First-principles data

According to the study of adsorption in HSE06 (starting from r2SCAN+rVV10's structures), the (110) surface of half-Heusler HfCoSb (slab: large) has a ΔE_ads(CO) at the HSE06 level of -2.73 eV. According to the study of adsorption in HSE06 (starting from r2SCAN+rVV10's structures), the (0001) surface of 2H-tungsten disulphide (space group P6_3/mmc, #194) has a ΔE_ads(CO) at the HSE06 level of 0.04 eV. At the the study of adsorption in HSE06 (starting from r2SCAN's structures) level, the (0001) surface of ilmenite-type CuVO3 (space group R-3) shows a ΔE_ads(CO) at the HSE06 level of -1.11 eV, a ΔE_ads(H2O) at the HSE06 level of -0.55 eV and a HSE06 adsorption energy difference (CO minus H2O) of -0.56 eV. According to the study of adsorption in HSE06 (starting from r2SCAN's structures), the (112) surface of ordered Mg0.5Zn0.5Se (space group P-4m2, #115) (slab: large) has a ΔE_ads(CO) at the HSE06 level of -0.41 eV. At the the study of adsorption in HSE06 (starting from r2SCAN's structures) level, the (100) surface of scandium sesquitelluride (space group Fddd, #70) shows a ΔE_ads(CO) at the HSE06 level of -0.61 eV. At the the study of adsorption in HSE06 (starting from r2SCAN+rVV10's structures) level, the (102) surface of PrCuS2 (space group P2_1/c, #14) shows a ΔE_ads(CO) at the HSE06 level of -0.37 eV. According to the study of adsorption in HSE06 (starting from r2SCAN+rVV10's structures), the (0001) surface of HgGa2Se2 (space group R-3m) has a ΔE_ads(CO) at the HSE06 level of 0.03 eV. According to the study of adsorption in HSE06 (starting from r2SCAN's structures), the (100) surface of Ba3InAs3 (space group Pnma, #62) has a ΔE_ads(CO) at the HSE06 level of -0.33 eV. At the the study of adsorption in HSE06 (starting from r2SCAN's structures) level, the (0001) surface of KZr3O2N2 (space group R-3m) shows a ΔE_ads(CO) at the HSE06 level of -0.14 eV. At the the study of adsorption in HSE06 (starting from r2SCAN+rVV10's structures) level, the (20-1) surface of Mg2HfTiN4 (space group C2/c, #15) shows a ΔE_ads(CO) at the HSE06 level of -0.73 eV. At the the study of adsorption in HSE06 (starting from r2SCAN+rVV10's structures) level, the (11-20) surface of zinc telluride (space group P6_3mc, #186) (slab: large) shows a ΔE_ads(CO) at the HSE06 level of -0.19 eV. At the the study of adsorption in HSE06 (starting from r2SCAN's structures) level, the (010) surface of LuCuMg2W4O16 (space group P2/c, #13) (slab: large) shows a ΔE_ads(CO) at the HSE06 level of -0.25 eV. At the the study of adsorption in HSE06 (starting from r2SCAN+rVV10's structures) level, the (010) surface of AgMg3Pd(PO4)3 (space group Imma, #74) shows a ΔE_ads(CO) at the HSE06 level of -0.23 eV. According to the study of adsorption in HSE06 (starting from r2SCAN's structures), the (001) surface of LiBaP (space group P4/nmm, #129) has a ΔE_ads(CO) at the HSE06 level of -0.37 eV. According to the study of adsorption in HSE06 (starting from r2SCAN+rVV10's structures), the (010) surface of cobalt sulfoantimonide (space group Pca2_1, #29) (slab: large) has a ΔE_ads(CO) at the HSE06 level of -1.43 eV. At the the study of adsorption in HSE06 (starting from r2SCAN+rVV10's structures) level, the (100) surface of chalcopyrite BeSnP2 (slab: large) shows a ΔE_ads(CO) at the HSE06 level of -0.96 eV.